First-principles data

- Cd₂In₂O₅ in R3m: r2SCAN+D3(BJ) hole eff. mass (directional harmonic avg.) 1.970 mₑ
- K₂TlCl₃ in Immm: HISS (remark: doubtful) hole eff. mass (directional harmonic avg.) 0.949 mₑ
- GaAl₂B₂P₅ in Imm2: TM hole eff. mass (directional harmonic avg.) 0.293 mₑ
- Hg₂Al₇InSb₈Te₂ in Pm: DFT (r2SCAN) hole eff. mass (directional harmonic avg.) 0.174 mₑ, mixing energy relative to HgIn₄Sb₄Te and HgAl₄Sb₄Te in the R3m structure 1.955 meV/atom
- Hg2SO4 in P2/c: mBJ hole eff. mass (directional harmonic avg.) 0.668 mₑ
- Pb₄SSe₂Te in C2/m: DFT (r2SCAN) (remark: doubtful) hole eff. mass (directional harmonic avg.) 0.149 mₑ
- ZnHfN₂ in I4̄2d: DFT (r2SCAN) (remark: doubtful) hole eff. mass (directional harmonic avg.) 1.090 mₑ
- Rb₂ScAlF₄Cl₄ in I4/mmm: SCAN+rVV10 hole eff. mass (directional harmonic avg.) 1.612 mₑ, mixing energy relative to RbScF₂Cl₂ and RbAlF₂Cl₂ in the P4/mmm structure -14.59 meV/atom
- ScBi₃O₆ in P2₁/c: DFT (LDA) hole eff. mass (directional harmonic avg.) 0.938 mₑ
- CsRbK₂Pt₂Te₄ in C2: TPSS (remark: doubtful) hole eff. mass (directional harmonic avg.) 0.900 mₑ
- Ga₅ScN₆ in C2/m: BEEF-vdW hole eff. mass (directional harmonic avg.) 0.628 mₑ
- InGa₄P₄As in Cm: SCAN+rVV10 hole eff. mass (directional harmonic avg.) 0.194 mₑ